Al4Cu3Ag2Ti (Cm), Ag-site Li (13-fold site), 1/6 substitution / TM (remark: doubtful: it includes the strain energy of another functional's geometry) / energy of substitution: -0.2 eV
IrNiCuS4 (Imma), neutral native Cu interstitial, 28-atom simulation cell / DFT (r2SCAN) / density of states N(E) averaged over approximately EF ± 0.4 eV: 0.415 states/eV per atom
Al3Ga2P3Sb2 (Imm2), (100) surface, 8.1 Å thin film / DFT (r2SCAN) / surface energy per unit area: 0.7 J/m2
Ga2PBi (I-42d), (110) surface, 8.3 Å thin film / hybrid DFT (HSE06) / ionization energy: 4.9 eV
HgMgO2 (C2/c) / HISS / calculated minimum vertical band gap: 4.318 eV
CuAu2 (Pnma), (010) surface, 8.0 Å thin film / EAM (force field) / surface energy per unit area: 1.4 J/m2
GaBPSb (P3m1), neutral Sb monovacancy, 36-atom simulation cell / DFT (r2SCAN) (remark: doubtful: the result may have an error that comes from the set-up or the analysis) / average outward breathing displacement of the defect's nearest neighbours: 0.328 angstrom
AgCaSr (I4mm), (110) surface, 10.7 Å thin film / DFT (r2SCAN) / density of states N(E) averaged over approximately EF ± 0.2 eV: 0.879 states/eV per atom